Relaxed structures from a DFT study of a P vacancy near the interface of Al2O3 on In-terminated InP(001)

They can include metastable forms and reference structures, such as a clean host or a free molecule. Learned potentials proposed many of the starting structures, and made any amorphous part.

A periodic cell (Al58H2In56O98P47, charge +2, net moment 1 μB), relaxed in r2SCAN:
261
Lattice="11.8136 0 0 0 11.8136 0 0.3338 0.4991 31.6408" pbc="T T T"
H 4.264 1.567 0.014
In 6.412 5.53 0.014
O 7.321 10.628 0.152
In 0.237 11.768 0.178
In 5.722 0.246 0.259
In 2.72 2.857 0.334
In 9.079 3.186 0.346
In 11.643 5.83 0.429
In 8.635 9.206 0.84
In 2.871 9.082 0.951
O 9.99 4.862 1.334
P 4.449 4.495 1.425
P 7.468 1.697 1.633
P 7.355 7.246 1.722
P 1.347 7.327 1.831
P 10.487 10.518 1.836
P 1.335 1.486 1.907
P 4.527 10.555 2.022
In 5.91 3.1 3.108
In 8.997 5.838 3.088
In 3.053 5.892 3.15
In 8.891 0.192 3.193
In 11.701 3.097 3.276
In 5.958 8.861 3.286
In 2.928 0.144 3.41
In 11.803 8.958 3.356
P 7.437 4.498 4.623
P 7.468 10.42 4.638
P 4.51 1.645 4.696
P 1.544 4.491 4.661
P 4.428 7.414 4.684
P 10.342 7.375 4.666
P 10.317 1.58 4.774
P 1.498 10.4 4.8
In 5.992 5.995 6.148
In 5.975 11.907 6.143
In 11.832 0.104 6.237
In 3.021 3.068 6.208
In 8.849 3.062 6.221
In 0.082 5.986 6.168
In 3.007 8.924 6.226
In 8.908 8.941 6.156
P 10.378 4.544 7.639
P 4.5 4.559 7.65
P 7.419 7.503 7.637
P 4.486 10.452 7.634
P 1.525 1.599 7.658
P 7.401 1.569 7.676
P 1.511 7.475 7.673
P 10.357 10.417 7.662
In 11.858 3.082 9.143
In 3.023 6.026 9.142
In 8.925 6.05 9.122
In 5.958 8.992 9.139
In 11.855 8.975 9.15
In 3.011 11.937 9.135
In 5.953 3.084 9.153
In 8.908 11.926 9.15
P 4.466 1.623 10.613
P 10.39 1.601 10.616
P 1.508 4.591 10.605
P 7.442 4.589 10.597
P 4.492 7.505 10.615
P 10.387 7.509 10.629
P 1.502 10.485 10.601
P 7.427 10.465 10.622
In 2.974 8.984 12.043
In 2.989 3.127 12.069
In 8.938 3.134 12.068
In 5.997 6.066 12.12
In 11.871 6.058 12.135
In 8.912 8.995 12.097
In 5.988 12 12.086
In 11.864 11.957 12.133
P 7.459 1.703 13.546
P 4.463 10.477 13.455
P 1.498 1.71 13.564
P 4.481 4.586 13.555
P 10.396 4.576 13.611
P 7.492 7.519 13.625
P 1.516 7.576 13.604
P 10.345 10.481 13.592
In 3.039 12.006 14.887
In 8.925 0.241 15.043
In 3.017 6.069 15.022
In 5.999 9.12 14.95
In 5.949 3.128 15.053
In 11.776 8.984 15.102
In 11.847 3.135 15.152
In 8.957 6.021 15.15
P 4.624 1.441 16.442
P 4.608 7.549 16.428
P 1.41 10.708 16.356
P 7.278 10.735 16.45
P 10.406 1.602 16.64
P 7.42 4.545 16.626
P 1.563 4.664 16.563
P 10.482 7.416 16.726
In 2.978 9.098 17.436
In 8.823 9.105 17.537
In 3.039 2.916 17.644
In 6.337 6.426 17.945
In 8.85 2.972 18.131
In 0.348 0.424 18.167
In 6.032 0.352 18.437
In 0.465 6.157 18.398
O 1.487 7.943 18.36
O 7.289 8.11 18.607
O 1.495 2.039 18.802
O 7.748 1.419 19.141
O 4.402 3.341 19.159
H 9.633 4.029 19.257
O 2.647 10.169 19.283
O 8.592 10.259 19.35
O 3.36 6.034 19.657
Al 1.277 9.013 19.721
O 4.295 0.712 19.764
O 5.597 10.267 19.799
O 0.677 4.642 19.904
Al 7.106 9.32 19.896
Al 4.564 4.853 19.983
O 6.052 5.84 19.969
O 11.386 9.379 19.967
O 11.507 11.821 20.099
Al 1.085 2.958 20.236
Al 10.065 10.688 20.303
Al 3.935 10.874 20.299
O 11.706 7.004 20.649
Al 4.333 2.27 20.734
Al 7.927 1.472 20.941
O 11.373 2.518 21.024
O 6.212 2.231 21.127
Al 3.054 6.862 21.115
O 2.235 8.38 21.093
O 2.546 2.988 21.249
O 9.488 0.502 21.333
Al 0.425 5.551 21.384
O 7.125 8.276 21.388
Al 6.161 6.758 21.516
Al 10.935 8.386 21.494
O 4.715 4.075 21.59
O 9.544 9.589 21.608
O 8.495 3.122 21.689
Al 11.331 0.832 21.758
O 3.132 10.718 21.977
Al 10.22 3.326 22.134
Al 6.656 3.739 22.1
O 2.088 5.715 22.139
O 4.504 6.99 22.134
O 7.269 12.034 22.158
O 4.227 1.248 22.348
O 10.912 4.952 22.411
O 6.9 5.502 22.55
O 1.171 0.969 22.558
Al 3.028 4.133 22.598
Al 2.117 9.325 22.6
O 9.832 7.448 22.683
Al 8.432 8.624 22.66
O 0.302 9.133 22.668
Al 5.91 1.168 22.782
Al 2.799 0.401 22.98
Al 8.9 11.613 23.018
O 10.786 11.553 23.233
O 10.903 2.418 23.495
O 6.465 2.772 23.574
Al 10.257 6.07 23.663
O 1.561 3.81 23.814
O 2.819 8.174 23.793
O 8.482 10.052 23.844
O 4.085 4.849 23.87
Al 3.753 6.646 23.902
Al 0.955 2.125 23.953
Al 11.732 10.302 23.955
O 7.555 7.765 24.055
O 8.755 1.182 24.219
Al 7.295 6.038 24.213
O 1.739 10.423 24.228
O 2.72 1.346 24.52
O 8.934 5.23 24.466
O 6.062 0.531 24.551
O 11.673 6.418 24.698
Al 7.243 1.836 24.817
Al 1.149 5.156 24.947
O 5.182 6.877 24.92
Al 10.234 1.751 25.118
Al 8.169 9.027 25.25
Al 2.346 9.075 25.243
O 12.009 1.546 25.445
Al 4.969 4.833 25.412
O 10.969 9.632 25.406
O 6.753 4.902 25.466
O 2.582 6.01 25.484
O 6.313 9.647 25.689
O 9.418 7.631 25.813
Al 8.461 4.189 25.938
Al 11.362 7.854 25.935
Al 3.612 1.602 26.014
Al 5.316 8.229 26.039
Al 5.949 11.357 25.986
O 4.541 3.178 26.139
O 10.148 3.402 26.051
O 7.731 2.564 26.312
O 1.236 8.405 26.412
O 3.692 8.915 26.35
O 9.714 0.546 26.541
O 0.962 4.426 26.57
O 4.481 12.008 26.716
Al 10.301 10.62 26.845
O 8.602 9.81 26.864
Al 0.694 1.145 27.04
O 4.483 5.52 27.125
Al 2.554 5.258 27.236
O 12.062 11.317 27.23
O 2.336 1.649 27.294
Al 11.333 3.738 27.342
Al 9.354 6.678 27.277
O 6.527 7.569 27.255
O 6.835 12.112 27.347
O 11.104 6.748 27.404
O 8.705 5.081 27.514
Al 8.354 1.227 27.594
Al 2.609 8.266 27.786
Al 4.801 3.807 27.879
Al 7.649 8.798 27.974
O 11.531 2.15 28.171
Al 5.559 6.412 28.329
O 1.918 6.617 28.285
O 10.887 9.488 28.326
O 3.066 3.965 28.417
Al 5.312 0.581 28.466
O 4.267 7.852 28.522
O 6.245 4.672 28.61
O 8.82 7.637 28.64
O 4.852 2.267 28.667
O 8.789 2.622 28.768
Al 12.071 6.324 28.792
Al 0.399 10.545 28.774
Al 3.039 2.083 28.898
Al 7.957 4.193 28.939
O 11.634 4.601 28.949
O 1.982 9.676 28.855
O 9.026 12.009 29.079
O 6.726 9.63 29.192
O 3.623 12.093 29.274
Al 10.359 1.39 29.414
Al 10.119 8.459 29.525
Al 5.323 8.633 29.725
O 11.672 11.872 29.874
O 6.352 12.119 29.886
O 6.028 7.028 30.008
Al 3.027 10.642 29.958
Al 7.82 10.993 30.019
O 11.343 7.263 30.148
Al 0.503 3.495 30.207
O 1.916 2.389 30.257
O 9.178 9.578 30.429
O 8.168 4.763 30.632
O 4.235 9.561 30.683
O 10.86 2.545 30.798
O 1.163 4.668 31.359
O 2.041 10.855 31.391

A periodic cell (Al58H2In56O98P47, net moment 1 μB), relaxed in r2SCAN:
261
Lattice="11.8136 0 0 0 11.8136 0 0.3338 0.4991 31.6408" pbc="T T T"
H 4.232 1.547 0.056
In 6.482 5.58 0.056
In 0.261 0.003 0.208
O 7.305 10.587 0.172
In 5.733 0.241 0.306
In 9.036 3.192 0.252
In 2.704 2.883 0.401
In 11.644 5.858 0.382
O 9.847 4.992 0.933
In 8.63 9.159 0.863
In 2.877 9.1 0.995
P 4.465 4.525 1.435
P 7.5 1.704 1.637
P 7.506 7.158 1.847
P 1.352 7.323 1.83
P 10.492 10.513 1.818
P 1.21 1.617 1.972
P 4.525 10.572 2.074
In 5.937 3.133 3.108
In 9.322 5.531 3.092
In 8.933 0.2 3.205
In 3.047 5.88 3.173
In 11.485 3.357 3.346
In 6.016 8.822 3.273
In 2.866 0.218 3.39
In 11.795 8.95 3.357
P 7.459 4.513 4.637
P 7.483 10.428 4.64
P 4.517 1.656 4.682
P 1.569 4.486 4.716
P 4.443 7.421 4.688
P 10.343 7.377 4.683
P 10.351 1.568 4.81
P 1.503 10.408 4.79
In 5.976 0.097 6.12
In 6.008 5.995 6.14
In 8.925 8.943 6.149
In 8.835 3.036 6.216
In 3.048 3.075 6.217
In 0.111 6.02 6.171
In 3.021 8.934 6.208
In 11.841 11.908 6.245
P 10.385 4.545 7.623
P 7.43 7.508 7.642
P 4.495 10.459 7.634
P 1.541 1.598 7.667
P 7.391 1.556 7.692
P 4.522 4.564 7.67
P 1.536 7.496 7.693
P 10.365 10.412 7.683
In 11.861 3.09 9.122
In 3.036 6.029 9.141
In 8.94 6.044 9.104
In 5.965 8.993 9.127
In 3.019 11.937 9.132
In 8.912 11.923 9.147
In 5.964 3.084 9.159
In 11.864 8.976 9.156
P 4.472 1.622 10.623
P 10.395 1.608 10.61
P 1.512 4.592 10.606
P 7.457 4.592 10.6
P 4.501 7.512 10.619
P 10.392 7.504 10.635
P 1.512 10.487 10.61
P 7.429 10.464 10.628
In 2.978 8.982 12.041
In 2.992 3.127 12.064
In 8.947 3.134 12.063
In 6.006 6.067 12.107
In 11.876 6.055 12.132
In 8.914 8.992 12.093
In 5.993 11.998 12.086
In 11.863 11.96 12.119
P 4.488 4.589 13.549
P 4.465 10.475 13.46
P 1.498 1.706 13.56
P 7.466 1.704 13.551
P 10.4 4.574 13.616
P 7.492 7.518 13.627
P 1.517 7.577 13.611
P 10.346 10.486 13.589
In 3.037 12.004 14.883
In 8.925 0.236 15.043
In 5.947 3.126 15.046
In 3.022 6.065 15.014
In 6.001 9.119 14.951
In 11.853 3.129 15.144
In 8.959 6.023 15.146
In 11.765 8.982 15.098
P 4.622 1.441 16.44
P 4.605 7.548 16.433
P 1.406 10.703 16.358
P 7.272 10.738 16.457
P 10.409 1.6 16.642
P 7.419 4.543 16.625
P 1.57 4.656 16.556
P 10.476 7.416 16.733
In 2.963 9.088 17.442
In 8.821 9.117 17.534
In 3.039 2.913 17.636
In 6.337 6.427 17.941
In 8.854 2.977 18.123
In 0.349 0.419 18.169
In 6.03 0.359 18.432
In 0.436 6.136 18.37
O 1.485 7.92 18.373
O 7.29 8.108 18.61
O 1.496 2.037 18.808
O 7.756 1.427 19.144
O 4.398 3.333 19.164
H 9.641 4.034 19.253
O 2.623 10.162 19.294
O 8.581 10.259 19.364
O 3.372 6.031 19.665
Al 1.263 8.989 19.731
O 4.285 0.702 19.775
O 5.574 10.239 19.817
O 0.687 4.646 19.915
Al 7.093 9.316 19.895
Al 4.572 4.846 19.983
O 6.059 5.834 19.972
O 11.372 9.374 19.974
O 11.506 11.816 20.108
Al 1.087 2.961 20.237
Al 10.06 10.689 20.305
Al 3.922 10.862 20.298
Al 4.329 2.261 20.734
O 11.719 7.021 20.685
Al 7.928 1.472 20.939
O 11.375 2.517 21.024
O 6.21 2.225 21.127
Al 3.06 6.86 21.119
O 2.239 8.377 21.103
O 9.488 0.507 21.336
O 2.548 2.984 21.254
Al 0.432 5.556 21.389
O 7.126 8.273 21.39
Al 6.16 6.756 21.516
Al 10.93 8.395 21.509
O 4.719 4.072 21.593
O 9.542 9.604 21.626
O 8.493 3.123 21.69
Al 11.33 0.831 21.759
O 3.128 10.718 21.985
Al 10.22 3.324 22.13
Al 6.651 3.734 22.1
O 2.096 5.716 22.148
O 4.506 6.991 22.141
O 7.268 12.026 22.152
O 4.227 1.247 22.355
O 10.91 4.952 22.407
O 6.899 5.498 22.548
O 1.171 0.966 22.559
Al 3.031 4.13 22.601
Al 2.116 9.326 22.606
O 9.819 7.451 22.684
Al 8.422 8.628 22.665
O 0.301 9.141 22.677
Al 5.911 1.159 22.781
Al 2.798 0.4 22.986
Al 8.9 11.604 23.013
O 10.785 11.554 23.235
O 10.902 2.417 23.491
O 6.465 2.763 23.57
Al 10.251 6.071 23.655
O 1.556 3.807 23.806
O 2.818 8.181 23.799
O 4.086 4.846 23.872
Al 3.736 6.642 23.912
O 8.469 10.051 23.852
Al 0.952 2.122 23.952
Al 11.733 10.31 23.965
O 7.543 7.763 24.053
O 8.755 1.176 24.208
Al 7.294 6.036 24.209
O 1.739 10.429 24.237
O 6.067 0.519 24.548
O 2.717 1.349 24.523
O 8.931 5.226 24.455
O 11.668 6.421 24.682
Al 7.245 1.826 24.811
Al 1.136 5.154 24.935
O 5.168 6.879 24.924
Al 10.23 1.743 25.117
Al 8.153 9.024 25.257
Al 2.341 9.078 25.251
O 12.005 1.528 25.435
Al 4.967 4.837 25.416
O 10.96 9.632 25.403
O 6.749 4.9 25.454
O 2.566 6.015 25.461
O 6.299 9.645 25.686
O 9.409 7.631 25.804
Al 8.459 4.183 25.928
Al 11.355 7.854 25.93
Al 3.608 1.601 26.022
O 10.149 3.398 26.037
Al 5.306 8.227 26.05
Al 5.946 11.357 25.994
O 4.535 3.178 26.131
O 7.731 2.56 26.296
O 1.225 8.408 26.411
O 3.683 8.915 26.359
O 9.704 0.535 26.533
O 0.955 4.42 26.552
O 4.478 12.007 26.711
O 8.588 9.805 26.865
Al 10.293 10.615 26.85
Al 0.693 1.135 27.033
O 4.459 5.528 27.114
Al 2.545 5.256 27.224
O 12.065 11.307 27.223
O 2.332 1.64 27.296
Al 11.329 3.73 27.34
Al 9.348 6.675 27.27
O 6.521 7.568 27.256
O 11.1 6.729 27.376
O 6.831 12.114 27.352
O 8.693 5.081 27.491
Al 8.355 1.222 27.605
Al 2.607 8.269 27.8
Al 4.777 3.805 27.872
Al 7.641 8.795 27.988
O 11.514 2.132 28.141
Al 5.548 6.411 28.339
O 1.914 6.616 28.262
O 10.874 9.498 28.314
O 3.047 3.958 28.399
Al 5.317 0.58 28.492
O 4.263 7.852 28.529
O 6.222 4.671 28.559
O 8.823 7.637 28.631
O 4.839 2.264 28.661
O 8.764 2.623 28.74
Al 12.068 6.322 28.774
Al 0.398 10.543 28.776
Al 3.03 2.074 28.911
Al 7.923 4.184 28.906
O 11.641 4.595 28.934
O 1.98 9.675 28.867
O 9.034 12.007 29.085
O 6.712 9.634 29.195
O 3.628 12.08 29.271
Al 10.393 1.361 29.419
Al 10.116 8.467 29.522
Al 5.318 8.627 29.745
O 11.691 11.864 29.878
O 6.364 12.13 29.906
O 6.032 7.026 30.011
Al 3.025 10.643 29.985
Al 7.822 10.988 30.045
O 11.372 7.304 30.092
Al 0.516 3.508 30.22
O 1.902 2.372 30.256
O 9.166 9.575 30.428
O 8.101 4.745 30.571
O 4.229 9.555 30.698
O 10.868 2.54 30.767
O 1.204 4.699 31.323
O 2.056 10.887 31.418

A periodic cell (Al58H2In56O98P47, charge -2, net moment 1 μB), relaxed in r2SCAN:
261
Lattice="11.8136 0 0 0 11.8136 0 0.3338 0.4991 31.6408" pbc="T T T"
In 6.487 5.776 0.016
In 0.473 0.193 0.098
In 9.311 3.523 0.178
In 11.063 6.136 0.194
O 7.882 10.815 0.16
In 2.747 3.301 0.331
In 6.13 0.165 0.466
In 2.899 9.076 1.046
In 8.924 9.222 1.014
P 7.574 1.948 1.621
P 4.534 4.795 1.565
P 1.259 7.359 1.771
P 1.363 1.844 1.926
P 7.541 7.298 1.913
P 10.665 10.789 1.903
P 4.584 10.647 2.025
In 5.99 3.31 3.111
In 8.979 0.395 3.164
In 9.412 5.761 3.221
In 3.012 6.119 3.178
In 2.953 0.395 3.335
In 11.534 3.474 3.28
In 6.052 8.937 3.324
In 0.102 9.088 3.31
P 7.531 10.59 4.649
P 4.575 1.811 4.703
P 1.571 4.646 4.724
P 7.503 4.678 4.703
P 10.371 1.752 4.827
P 4.452 7.581 4.761
P 10.429 7.612 4.771
P 1.599 10.577 4.785
In 6.016 0.237 6.119
In 0.07 0.24 6.193
In 3.053 3.208 6.194
In 8.867 3.194 6.246
In 6.017 6.13 6.163
In 0.146 6.169 6.198
In 3.059 9.112 6.242
In 8.952 9.119 6.177
P 1.567 1.723 7.682
P 7.431 1.685 7.726
P 4.53 4.679 7.694
P 10.423 4.686 7.675
P 1.579 7.642 7.733
P 7.459 7.646 7.671
P 4.546 10.608 7.686
P 10.417 10.576 7.704
In 3.036 0.25 9.145
In 11.887 3.2 9.134
In 8.953 6.171 9.124
In 8.945 0.234 9.165
In 5.975 3.194 9.164
In 3.056 6.143 9.156
In 5.993 9.109 9.151
In 11.88 9.101 9.165
P 1.538 4.695 10.636
P 7.473 4.695 10.626
P 1.535 10.597 10.642
P 4.494 1.729 10.657
P 10.428 1.716 10.65
P 4.53 7.611 10.651
P 10.418 7.617 10.664
P 7.467 10.57 10.659
In 11.878 0.236 12.149
In 6.007 0.27 12.098
In 3.002 3.218 12.088
In 8.957 3.228 12.081
In 11.885 6.141 12.146
In 6.016 6.152 12.133
In 2.989 9.067 12.053
In 8.931 9.082 12.118
P 4.483 10.547 13.476
P 1.515 1.79 13.598
P 7.482 1.78 13.569
P 4.5 4.665 13.585
P 10.416 4.652 13.644
P 1.535 7.647 13.63
P 10.367 10.56 13.626
P 7.516 7.59 13.655
In 3.046 0.249 14.898
In 3.015 6.123 15.045
In 6.003 9.172 14.963
In 8.927 0.304 15.063
In 5.956 3.182 15.066
In 11.78 9.031 15.12
In 11.851 3.193 15.179
In 8.969 6.081 15.177
P 4.641 1.479 16.448
P 4.619 7.59 16.445
P 1.424 10.746 16.37
P 7.287 10.774 16.465
P 7.436 4.576 16.645
P 1.571 4.707 16.596
P 10.41 1.65 16.669
P 10.503 7.454 16.752
In 2.978 9.123 17.448
In 8.822 9.125 17.539
In 3.034 2.93 17.651
In 6.322 6.431 17.965
In 0.324 0.417 18.186
In 8.839 2.988 18.175
O 1.49 7.956 18.356
In 6.029 0.349 18.451
In 0.483 6.161 18.471
O 7.295 8.111 18.597
O 1.494 2.022 18.783
O 7.761 1.4 19.138
O 4.412 3.31 19.154
H 9.597 4.064 19.298
O 2.651 10.154 19.307
O 8.594 10.249 19.354
O 4.286 0.674 19.749
O 3.317 5.973 19.668
Al 1.288 9.005 19.74
O 5.601 10.239 19.803
O 0.659 4.581 19.914
Al 7.113 9.296 19.915
Al 4.549 4.816 19.999
O 6.022 5.822 19.964
O 11.389 9.333 19.978
O 11.515 11.778 20.11
Al 1.079 2.903 20.241
Al 10.069 10.655 20.326
Al 3.947 10.84 20.325
O 11.687 6.928 20.619
Al 4.337 2.22 20.743
Al 7.914 1.409 20.951
O 11.359 2.458 20.997
O 6.204 2.168 21.108
Al 3.025 6.791 21.147
O 2.22 8.318 21.092
O 2.551 2.914 21.228
O 9.48 0.44 21.326
Al 0.382 5.478 21.402
O 7.106 8.225 21.372
Al 6.142 6.708 21.542
Al 10.92 8.322 21.488
O 4.7 4.003 21.585
O 9.522 9.523 21.587
O 8.481 3.048 21.69
Al 11.324 0.796 21.813
O 3.141 10.629 21.986
Al 10.205 3.243 22.135
Al 6.637 3.659 22.122
O 2.049 5.631 22.132
O 4.479 6.893 22.133
O 7.248 11.934 22.115
O 4.226 1.146 22.332
O 10.855 4.875 22.399
O 1.195 0.889 22.544
O 6.855 5.424 22.546
Al 3.004 4.057 22.599
O 9.811 7.368 22.619
Al 2.11 9.24 22.625
Al 8.42 8.55 22.667
O 0.291 9.041 22.666
Al 5.899 1.04 22.81
Al 8.894 11.504 23.004
Al 2.805 12.112 23.001
O 10.79 11.439 23.192
O 10.917 2.269 23.435
O 6.435 2.649 23.56
Al 10.168 6.008 23.657
O 1.542 3.707 23.757
O 2.823 8.088 23.787
O 8.477 9.965 23.836
O 4.085 4.724 23.877
Al 0.982 2.016 23.964
Al 3.742 6.54 23.996
O 7.547 7.684 23.998
Al 11.713 10.203 23.975
O 8.758 1.099 24.139
O 1.73 10.321 24.227
Al 7.139 6.002 24.252
O 8.848 5.17 24.438
O 2.733 1.221 24.536
O 6.093 0.401 24.563
O 11.649 6.339 24.589
Al 7.254 1.716 24.795
O 5.251 6.84 24.85
Al 1.109 5.082 24.881
Al 10.213 1.631 25.115
Al 8.1 8.941 25.273
Al 2.331 8.957 25.26
O 12.001 1.393 25.405
Al 4.959 4.525 25.404
O 6.697 4.744 25.415
O 2.538 5.946 25.378
O 10.924 9.545 25.393
O 6.287 9.547 25.548
O 9.378 7.571 25.74
Al 8.438 4.119 25.912
Al 11.293 7.745 25.881
O 10.15 3.317 25.974
Al 3.639 1.367 26.067
O 4.556 2.933 26.127
Al 5.332 8.159 26.054
Al 6.025 11.221 26.05
O 7.76 2.484 26.225
O 0.992 4.245 26.449
O 1.169 8.303 26.383
O 3.656 8.729 26.369
O 9.664 0.456 26.484
O 4.505 11.775 26.705
O 8.507 9.73 26.855
Al 10.2 10.511 26.874
Al 0.704 0.949 26.997
O 4.428 5.305 27.005
Al 2.557 5.06 27.174
O 11.032 6.499 27.189
Al 9.266 6.64 27.24
O 6.481 7.457 27.24
O 12.023 11.143 27.212
O 2.344 1.412 27.302
Al 11.359 3.575 27.26
O 8.574 5.051 27.435
O 6.885 12.071 27.39
Al 8.367 1.282 27.61
Al 2.529 8.068 27.773
Al 4.767 3.61 27.906
O 11.489 1.967 28.028
O 1.849 6.408 28.11
Al 7.56 8.892 28.225
Al 5.497 6.325 28.288
O 3.032 3.759 28.378
O 10.733 9.433 28.375
O 4.086 7.522 28.55
O 4.855 2.021 28.606
O 6.092 4.62 28.64
Al 12.008 6.128 28.59
O 8.752 7.509 28.618
O 5.956 9.716 28.56
Al 5.367 12.091 28.559
O 8.491 2.69 28.714
O 11.66 4.406 28.83
Al 0.353 10.342 28.76
Al 3.05 1.857 28.944
Al 7.825 4.259 28.933
O 1.941 9.503 28.871
O 9.19 12.144 29.056
O 3.659 11.89 29.313
Al 10.664 1.204 29.445
Al 9.915 8.432 29.643
Al 5.097 8.57 29.564
O 8.373 9.578 29.699
O 11.335 7.125 29.781
O 6.08 7.134 29.924
O 11.784 11.672 29.888
Al 2.954 10.496 30.012
Al 8.039 11.236 30.049
O 6.439 12.031 30.042
O 1.751 2.094 30.136
Al 0.597 3.452 30.183
O 8.063 4.906 30.581
O 10.986 2.423 30.727
O 4.104 9.358 30.728
H 4.258 2.877 31.035
O 1.294 4.68 31.212
O 10.267 8.526 31.374
O 2.105 10.894 31.486
